Task: estimate the DFT (PBEsol) result for the S_O defect (site 4 of 4) in ordered CuIn0.5Ga0.5O2 (Imm2) (sublattice concentration 1/16).
Answer: theoretical maximum gap around the Fermi energy 0.516 eV and theoretical HOMO-LUMO gap 0.516 eV

Task: estimate the HSE12s+SOC result for ordered Ba0.75Ca0.25Te (P2/c).
Answer: theoretical maximum gap around the Fermi energy 1.951 eV and theoretical HOMO-LUMO gap 1.951 eV